Calculated properties

[r2SCAN+rVV10] OSG network (SiCOH) of composition Si22C22O33H66 with as many CH3 groups as silicon atoms, one CO2 molecule, single-cell bottleneck, center-to-nearest-atom distance 1.48 Å in the pristine glass, closest approach 2.48 Å between O and H, evaluated at the transition state (remark: the glass is a bond-switching model): ω_harm of the guest (7th highest mode, fixed host) = 120 cm⁻¹, ω_harm of the guest (8th highest mode, fixed host) = 80 cm⁻¹
[r2SCAN+rVV10] SiN:H (amorphous, H content 20 at.%, model Si44N62H26), one Ar atom, static structure, most stable location in one simulation box, center-to-nearest-atom distance in undisturbed glass: 3.26 Å, shortest contact: Ar···H 3.26 Å (remark: the glass is a bond-switching model): highest harmonic eigenfrequency of the guest with the glass immobilised = 50 cm⁻¹, harmonic vibrational frequency of the guest's 2nd highest mode with the glass atoms frozen = 30 cm⁻¹
[r2SCAN+rVV10] SiO2 in the amorphous state, one H2O molecule, static structure, most stable location in one simulation box, center-to-nearest-atom distance in undisturbed glass: 2.94 Å, shortest contact: H···O 2.23 Å (remark: a learned potential made the glass): ω_harm of the guest (7th highest mode, fixed host) = 140 cm⁻¹, ω_harm of the guest (8th highest mode, fixed host) = 100 cm⁻¹, ω_harm of the guest (9th highest mode, fixed host) = 60 cm⁻¹
[r2SCAN+rVV10] amorphous Si:H at 10 at.% H concentration (cell composition H12Si108), one CO2 molecule, static structure, most stable location in one simulation box, center-to-nearest-atom distance in undisturbed glass: 2.36 Å, shortest contact: O···H 2.32 Å (remark: a learned potential made the glass; for the intact gas, which may also react with the glass): highest harmonic eigenfrequency of the guest with the glass immobilised = 2400 cm⁻¹, harmonic vibrational frequency of the guest's 2nd highest mode with the glass atoms frozen = 1350 cm⁻¹, 3rd highest harmonic normal-mode frequency of the gas species with the glass network fixed = 610 cm⁻¹, ω_harm of the guest (4th highest mode, fixed host) = 600 cm⁻¹, ω_harm of the guest (5th highest mode, fixed host) = 150 cm⁻¹, ω_harm of the guest (6th highest mode, fixed host) = 110 cm⁻¹
[r2SCAN+rVV10] organosilicate glass (SiCOH) with one methyl group to three Si (modelled as Si30C10O55H30), one Ne atom, at one cell's bottleneck, in a ring of 13 Si and 13 O atoms, centred 1.55 Å from the nearest atom of the undisturbed glass, closest contact Ne to H 2.25 Å, at the transition state (remark: the glass is a bond-switching model): highest harmonic eigenfrequency of the guest with the glass immobilised = 170 cm⁻¹, harmonic vibrational frequency of the guest's 2nd highest mode with the glass atoms frozen = 120 cm⁻¹
[r2SCAN+rVV10] amorphous AlN, one Ar atom, at one cell's bottleneck, in a ring of 5 Al and 5 N atoms, centred 1.68 Å from the nearest atom of the undisturbed glass, closest contact Ar to N 2.36 Å, at the transition state (remark: a learned potential made the glass; bonds of the glass change; a lower path may be missing): highest harmonic eigenfrequency of the guest with the glass immobilised = 370 cm⁻¹, harmonic vibrational frequency of the guest's 2nd highest mode with the glass atoms frozen = 280 cm⁻¹
[r2SCAN+rVV10] porous carbon-doped oxide (SiCOH) with a methyl-to-silicon ratio of 2:3 (Si27C18O45H54 supercell), one CH4 molecule, bottleneck of one cell, centre to nearest atom in the undisturbed glass: 2.66 Å, closest contact: H–H 2.25 Å, transition state (remark: the glass is a bond-switching model; one of the path's saddles is unconfirmed, so the barrier may be too low): ω_harm of the guest (7th highest mode, fixed host) = 1320 cm⁻¹, ω_harm of the guest (8th highest mode, fixed host) = 1310 cm⁻¹, ω_harm of the guest (9th highest mode, fixed host) = 1310 cm⁻¹, ω_harm of the guest (10th highest mode, fixed host) = 160 cm⁻¹, ω_harm of the guest (11th highest mode, fixed host) = 120 cm⁻¹
[r2SCAN+rVV10] amorphous SiCN:H with a hydrogen content of 21 at.% (simulation cell Si46N32C26H28), one H2 molecule, most stable site in a single supercell, center 2.15 Å from the nearest unperturbed host atom, shortest guest–host distance d(H–H) = 2.15 Å, static (remark: the glass is a bond-switching model; for the intact gas, which may also react with the glass): highest harmonic eigenfrequency of the guest with the glass immobilised = 4300 cm⁻¹, harmonic vibrational frequency of the guest's 2nd highest mode with the glass atoms frozen = 410 cm⁻¹, 3rd highest harmonic normal-mode frequency of the gas species with the glass network fixed = 370 cm⁻¹, ω_harm of the guest (4th highest mode, fixed host) = 330 cm⁻¹, ω_harm of the guest (5th highest mode, fixed host) = 270 cm⁻¹, ω_harm of the guest (6th highest mode, fixed host) = 180 cm⁻¹
[r2SCAN+rVV10] amorphous SiCN:H with a hydrogen content of 39 at.% (simulation cell Si36N22C28H54), one triplet O2 molecule, static structure, most stable location in one simulation box, center-to-nearest-atom distance in undisturbed glass: 2.79 Å, shortest contact: O···H 2.67 Å (remark: the glass is a bond-switching model; the search can miss sites where the gas takes an electron or reacts): highest harmonic eigenfrequency of the guest with the glass immobilised = 1620 cm⁻¹, harmonic vibrational frequency of the guest's 2nd highest mode with the glass atoms frozen = 60 cm⁻¹, 3rd highest harmonic normal-mode frequency of the gas species with the glass network fixed = 60 cm⁻¹, ω_harm of the guest (4th highest mode, fixed host) = 40 cm⁻¹
[r2SCAN+rVV10] amorphous Si40C44H60 (SiC:H, [H] = 42 at.%), one NH3 molecule, most stable site in a single supercell, center 2.8 Å from the nearest unperturbed host atom, shortest guest–host distance d(H–H) = 2.36 Å, static (remark: the glass is a bond-switching model): ω_harm of the guest (7th highest mode, fixed host) = 190 cm⁻¹, ω_harm of the guest (8th highest mode, fixed host) = 150 cm⁻¹, ω_harm of the guest (9th highest mode, fixed host) = 120 cm⁻¹, ω_harm of the guest (10th highest mode, fixed host) = 80 cm⁻¹, ω_harm of the guest (11th highest mode, fixed host) = 70 cm⁻¹
[r2SCAN+rVV10] Si42C10O64 model of amorphous silicon oxycarbide containing 9 at.% carbon and no hydrogen, one CH4 molecule, static structure, most stable location in one simulation box, center-to-nearest-atom distance in undisturbed glass: 3.34 Å, shortest contact: H···O 2.77 Å (remark: the glass is a bond-switching model): highest harmonic eigenfrequency of the guest with the glass immobilised = 3120 cm⁻¹, harmonic vibrational frequency of the guest's 2nd highest mode with the glass atoms frozen = 3120 cm⁻¹, 3rd highest harmonic normal-mode frequency of the gas species with the glass network fixed = 3120 cm⁻¹, ω_harm of the guest (4th highest mode, fixed host) = 3000 cm⁻¹, ω_harm of the guest (5th highest mode, fixed host) = 1540 cm⁻¹, ω_harm of the guest (6th highest mode, fixed host) = 1540 cm⁻¹
[r2SCAN+rVV10] organosilicate glass (SiCOH) with 25% of the bridging O atoms replaced by CH2 (Si32C16O48H32 supercell), one H2O molecule, static structure, most stable location in one simulation box, center-to-nearest-atom distance in undisturbed glass: 2.26 Å, shortest contact: H···O 1.95 Å (remark: the glass is a bond-switching model): highest harmonic eigenfrequency of the guest with the glass immobilised = 3730 cm⁻¹, harmonic vibrational frequency of the guest's 2nd highest mode with the glass atoms frozen = 3640 cm⁻¹, 3rd highest harmonic normal-mode frequency of the gas species with the glass network fixed = 1630 cm⁻¹, ω_harm of the guest (4th highest mode, fixed host) = 580 cm⁻¹, ω_harm of the guest (5th highest mode, fixed host) = 520 cm⁻¹, ω_harm of the guest (6th highest mode, fixed host) = 430 cm⁻¹